Simulation summary

According to r2SCAN shifted to the HSE06 gap, Li$_{2}$RaSe$_{2}$ [I4/mmm, No. 139] has a direct absorption edge (α = 1 μm⁻¹) of 3.17 eV, a computed optical absorption onset relative to E$_{g}$ of 0.33 eV, a direct absorption edge (α = 10 μm⁻¹) of 3.97 eV, an absorption coefficient at 589 nm from direct transitions of 0.00 per μm and a photovoltaic efficiency limit of a 0.5 μm film from direct optical transitions of 2.7 %.